Simulation summary

formula	space group	case	method	result
MnFeAu2	I4/mmm	-	r2SCAN	site magnetic moment (max.) 4.16 μB; μ_0M_s 0.00 T; absolute DOS spin polarization at EF 0.00 %; energetic preference for ferromagnetism over the lowest-lying alternative ordering -62 meV per magnetic atom
Ti7Al13	Pmmm	(001) surface	r2SCAN	surface energy per unit area 1.70 J m-2
scheelite-type silver pertechnetate	-	-	r2SCAN	net spin moment 0.00 μB per atom
Ba2GaTaO6	P-3m1	-	r2SCAN	volume per atom 13.6 A^3/atom
RhBi2	P-1	(100) surface	r²SCAN+rVV10	work function Φ 3.86 eV
TiV2ZnC2	P6_3/mmc	-	r2SCAN	E_form -0.61 eV per atom
BaLa2GeSe2	P-3m1	-	r²SCAN+rVV10	calculated band gap 0.00 eV
CuHgBe5AlTe8	P-42m	point defect H_i	the study of a defect (r²SCAN, against HSE06's band edges)	defect formation energy for a midgap Fermi level, minimized over the allowed atomic chemical potentials 1.50 eV
LaRhGe	P4/nmm	(001) surface	r2SCAN	work function Φ 2.22 eV
ZnSiSe2(100)	Pnma	-	r²SCAN+rVV10	surface energy per unit area 0.13 J m-2
Cs8Mo3AsO16	P-1	-	r²SCAN+U	ρ 4.31 g cm⁻³; energy above the lowest-energy combination of other phases 10 meV atom⁻¹
Sr3MgHfSi3O12	Ia-3	-	r2SCAN	volume per atom 12.3 A^3/atom